Within r2SCAN+rVV10, the reaction [C5H4N]* + MoO2Cl2 → Cl* + [C5H4N]MoO2Cl* at a full inhibitor layer of pyridine (bound by pyridine → C5H4N* + ½ H2; 4.2 per nm²) on clean Pt(111) (1.67 nm² cell) (remark: an unconfirmed saddle) is found to have a Mo–N distance between the reacting atoms in the transition state of 2.59 angstrom, a Mo–Cl distance between the reacting atoms in the transition state of 2.53 angstrom and a Cl–Pt distance between the reacting atoms in the transition state of 2.43 angstrom.